[r²SCAN+rVV10] a 3-layer stack of BN in Ab Bc Ca stacking, sites lettered from the bottom, anions in capitals, in an applied vertical field D/ε0, positive upward, atoms held fixed, steps are vacuum above minus below, without the applied field's own drop (remark: not checked against measurements): dipole potential step at E_ext = -2 V/nm = -996.1 mV, dipole potential step at E_ext = -1 V/nm = -379.4 mV, dipole potential step at E_ext = -0.4 V/nm = -9.2 mV, dipole potential step at E_ext = 0 V/nm = 237.7 mV, dipole potential step at E_ext = 0.4 V/nm = 484.6 mV, dipole potential step at E_ext = 1 V/nm = 855.1 mV
[DFT-LDA] MoSe₂ multilayer with 3 layers ordered AbA, CaC, AbA from bottom to top, sites lettered from the bottom, anions in capitals, in an applied vertical field D/ε0, positive upward, atoms held fixed, steps are vacuum above minus below, without the applied field's own drop (remark: not checked against measurements): dipole potential step at E_ext = -2 V/nm = -3385.8 mV, dipole potential step at E_ext = -1 V/nm = -1692.7 mV, dipole potential step at E_ext = -0.4 V/nm = -677.1 mV, dipole potential step at E_ext = 0 V/nm = 0.0 mV, dipole potential step at E_ext = 0.4 V/nm = 677.1 mV, dipole potential step at E_ext = 1 V/nm = 1692.7 mV